crystal & system & method & remark & result \\
\hline
O vacancy with added 2 H near the interface of HfO2/SiO2 on Si(001) (model 2) & 0.0 Å below the upper SiO$_2$/Si(001) interface (interface 1), in the Si & HSE06 hybrid DFT & one site in one model; a metastable level; this method missed its lab check & +2/+1 CTL with respect to the VBM of Si 0.51 eV \\
V_Si defect near SiO$_2$-covered Si(001) (model 2) & depth in Si = 2.7 Å, relative to interface 1 & HISS & one site in one model; includes a wider rearrangement of the stack; the same calculation in HSE06 missed its lab check & +1/0 CTL with respect to the VBM of Si 0.40 eV; 0/-1 CTL with respect to the VBM of Si 0.80 eV \\